Compound  System  Method  Remark  Result
dissociation of adsorbed CH3CH(CH3)OH into adsorbed CH3C(CH3)OH and H on Mo(110) with 1.7 preadsorbed ethylbenzene molecules per nm²  1.75 nm² cell, PhEt: ethylbenzene  RPBE//rev-vdW-DF2  the search may have missed a lower arrangement of the layer; the reactant is unbound in this method, so this means little  activation barrier relative to the adsorbed reactant 1.30 eV
reaction Ni(iPr-dad)2* → Ni(CH3CH(CH2)NCHCHNCH(CH3)CH3)(iPr-dad)* + H* on Al-terminated NiAl(100)  iPr-dad: 1,4-diisopropyl-1,4-diazabutadiene  optB88-vdW//rev-vdW-DF2  the same calculation in rev-vdW-DF2 missed its lab check  activation barrier relative to the adsorbed reactant 1.21 eV; transition-state energy relative to the gas-phase reactant -1.70 eV
the reaction CH3OH* → CH3* + OH* on Ru(10-15) precovered with 1.8 acac per nm²  1.69 nm² cell, acac: acetylacetonate  RPBE//rev-vdW-DF2  the barrier may be too high, as the path starts above the reactants' lowest state  activation barrier relative to the adsorbed reactant 1.91 eV; Ea of the reverse step, with the products adsorbed apart as the reference 2.76 eV; transition-state energy relative to the gas-phase reactant 1.39 eV
reaction Mo(CH3NCH2)* → Mo* + CH3NCH2* on Mo/Si-terminated tetragonal MoSi2(110)  -  r2SCAN+rVV10//rev-vdW-DF2  the same calculation in rev-vdW-DF2 missed its lab check; the saddle has no imaginary mode on a rigid slab  activation barrier relative to the adsorbed reactant 0.75 eV